Cu3Au-type NbIr₃, iridium-site lead, 1/24 substitution / DFT (LDA) / electronic density of states near the Fermi level (within about 0.4 eV) 0.448 states/eV per atom
VWN₂ in P3m1, trigonal / HISS / electronic density of states near the Fermi level (within about 0.4 eV) 0.336 states/eV per atom
ordered TiNbGe₃.₅Si₀.₅ in C2, monoclinic, neutral germanium-on-niobium antisite defect (next to 9 Ge and 1 Si), periodic cell with 24 atoms / DFT-r2SCAN / electronic density of states near the Fermi level (within about 0.4 eV) 0.360 states/eV per atom
Ti₂Nb₃Ge₃ in P6₃/mcm, hexagonal, titanium-site vanadium, 1/8 substitution / DFT-HSE06 (remark: doubtful: the cells may differ in a second way, such as a distortion that only some of them made, so their differences needn't come from the stated change) / electronic density of states near the Fermi level (within about 0.4 eV) 0.540 states/eV per atom
Ag₃CuZn₁₂ in P4/mmm, tetragonal, zinc-site cadmium (site 2 of 5), 8.33% Cd substitution / DFT (LDA) / electronic density of states near the Fermi level (within about 0.4 eV) 0.276 states/eV per atom
TiNbWN3 in P3m1 / WC / electronic density of states near the Fermi level (within about 0.4 eV) 0.297 states/eV per atom
Sr₃Mg₄La in P4/mmm, tetragonal / OFR2 / electronic density of states near the Fermi level (within about 0.4 eV) 0.975 states/eV per atom
CrPd₃Au₂ in P2/m, monoclinic, palladium-site platinum (next to 6 Au, 2 Cr and 4 Pd), 1/12 substitution / DFT-PBEsol / electronic density of states near the Fermi level (within about 0.4 eV) 0.895 states/eV per atom / net spin magnetization integrated over the cell 0.000 μ_B / largest on-site spin moment 3.185 μ_B
Ba₂N₂F in C2/c, monoclinic / vdW-DF-C09 / electronic density of states near the Fermi level (within about 0.4 eV) 0.357 states/eV per atom
Au₄AgCu₂ in Pbam, orthorhombic, gold-site lithium (12-fold site), 1/16 substitution / vdW-DF-cx / electronic density of states near the Fermi level (within about 0.4 eV) 0.288 states/eV per atom
Ta₃TiV₆W₂ in R3m, rhombohedral / DFT-r2SCAN / electronic density of states near the Fermi level (within about 0.4 eV) 1.071 states/eV per atom / ΔE_mix vs. R-3m Ta₂V₃W and R-3m Ti₂V₃W 1.891 meV/atom
RhZn₂Ga in P6₃/mmc, hexagonal / DFT-r2SCAN / electronic density of states near the Fermi level (within about 0.4 eV) 0.432 states/eV per atom
Hf2WCr3 in R-3m / DFT-HSE06 / electronic density of states near the Fermi level (within about 0.4 eV) 0.425 states/eV per atom / arithmetic mean of the Voigt and Reuss shear moduli 79.10 GPa / modulus of elasticity (Hill average) 211.5 GPa / elastic constant C11 325.9 GPa / elastic constant C12 169.3 GPa / elastic constant C13 149.4 GPa
TiMnSb in Pnma / DFT-PBEsol / electronic density of states near the Fermi level (within about 0.4 eV) 0.666 states/eV per atom / spin polarization around the Fermi energy -23.15 % / arithmetic mean of the Voigt and Reuss shear moduli 50.33 GPa / modulus of elasticity (Hill average) 133.1 GPa / largest on-site spin moment 2.374 μ_B / ν_VRH 0.323
Ca₂Cu₃Ge in P6₃/mmc, hexagonal, germanium-site silicon, 1/6 substitution / DFT-r2SCAN / electronic density of states near the Fermi level (within about 0.4 eV) 0.393 states/eV per atom
PtNi₅Al₆ in Pmmm, orthorhombic / MS-B86bl / electronic density of states near the Fermi level (within about 0.4 eV) 0.420 states/eV per atom
ordered Hf₀.₇₅Ti₀.₂₅N in C2/m, monoclinic, neutral nitrogen vacancy (site 4 of 5), periodic cell with 48 atoms / GAM / electronic density of states near the Fermi level (within about 0.4 eV) 0.366 states/eV per atom
TaRhCu₄ in F-43m, cubic, copper-site palladium, 3.12% Pd substitution / r2SCAN+SOC / electronic density of states near the Fermi level (within about 0.4 eV) 0.397 states/eV per atom
ordered Zr₂Ga₀.₅Al₀.₅ in P4/mcc, tetragonal / r2SCAN+SOC / electronic density of states near the Fermi level (within about 0.4 eV) 1.056 states/eV per atom
Ta₂RhC in R-3m, rhombohedral, neutral carbon vacancy, periodic cell with 28 atoms / r2SCAN+SOC / electronic density of states near the Fermi level (within about 0.4 eV) 0.593 states/eV per atom
Y₃PAs₂ in C2/m, monoclinic / BEEF-vdW / electronic density of states near the Fermi level (within about 0.4 eV) 0.117 states/eV per atom
Sn₂Si₄CGe₅ in R3, rhombohedral / DFT-PBEsol / electronic density of states near the Fermi level (within about 0.4 eV) 0.170 states/eV per atom / arithmetic mean of the Voigt and Reuss shear moduli 42.05 GPa / modulus of elasticity (Hill average) 106.5 GPa / elastic constant C11 127.8 GPa / elastic constant C12 48.86 GPa / elastic constant C13 39.99 GPa
Au₂Cu in I4/mmm, tetragonal, gold-site cadmium, 1/18 substitution / DFT-PBEsol (remark: doubtful: the cells may differ in a second way, such as a distortion that only some of them made, so their differences needn't come from the stated change) / electronic density of states near the Fermi level (within about 0.4 eV) 0.278 states/eV per atom
V₇Pt in I4/mmm, tetragonal / HISS / electronic density of states near the Fermi level (within about 0.4 eV) 0.552 states/eV per atom